| Compound | Symmetry | Functional | Computed minimum direct band gap [eV] |
|---|---|---|---|
| tetragonal dicopper sulfate (Cu2SO4) | I41/a | r2SCAN+U+rVV10 | 2.89 |